rev-vdW-DF2 predicts that RuH(PF3) adsorbed on Ru/Si-terminated CsCl-type RuSi(110) has a shortest bond from adsorbate Ru to surface Si of 2.29 Å, a shortest bond from adsorbate Ru to surface Ru of 2.77 Å, a shortest bond from adsorbate H to surface Ru of 1.73 Å, a Ru-P bond length within the adsorbate of 2.20 Å, a F-P bond length within the adsorbate of 1.59 Å and a Ru-H bond length within the adsorbate of 1.84 Å.
r2SCAN+rVV10 predicts that RuCp2 adsorbed on bare β-Si3N4(0001) (not dissociated, surface concentration 0.67E14 cm-2) (remark: partly dissociated, with a bond stretched by over 18%; the surface is metastable, as it has a lower form) has a shortest bond from adsorbate Ru to surface Si of 2.57 Å, a shortest bond from adsorbate C to surface Si of 1.97 Å, a shortest bond from adsorbate C to surface N of 1.45 Å, a largest change in Ru-C bond length on adsorption of 0.559 Å, a largest change in C-C bond length on adsorption of 0.124 Å and a largest change in C-H bond length on adsorption of 0.114 Å.
rev-vdW-DF2 predicts that RuO4 adsorbed on Ru(0001) precovered with 11.8 Si per nm² (1.02 nm² cell) (remark: it may split as it lands; the layer has a lower arrangement that the search missed) has a shortest bond from adsorbate Ru to surface Si of 2.44 Å, a shortest bond from adsorbate Ru to surface Ru of 3.01 Å, a shortest bond from adsorbate O to surface Si of 1.60 Å and a longest Ru-O bond length within the adsorbate of 2.15 Å.